Sc-doped polar orthorhombic (Pca2_1) Hf$_{0.5}$Zr$_{0.5}$O$_{2}$ with Sc on 6.25% of cation sites, compensating vacancies on 1.56% and uncompensated vacancies on 1.56% of the O sites, cell and ions relaxed to zero stress, single Hf$_{15}$Zr$_{15}$Sc$_{2}$O$_{62}$ SQS cell, single-domain state, 1 along the long axis, 3 along P measured from the fluorite phase by LDA (remark: not checked against measurements) => elastic constant C$_{11}$ 392 GPa, elastic constant C$_{22}$ 387 GPa, elastic constant C$_{33}$ 374 GPa, elastic constant C$_{23}$ 134 GPa, elastic constant C$_{13}$ 130 GPa, elastic constant C$_{12}$ 163 GPa
reaction Ru(C$_{6}$H$_{6}$)(g) + e⁻ → Ru(g) + C$_{6}$H$_{6}$⁺(g) + 2e⁻ by B2GP-PLYP-D3(BJ)//ωB97X-D3(BJ) (remark: not checked against measurements; an atom's spin-orbit lowering may be too small) => thermochemical onset at 0 K 11.23 eV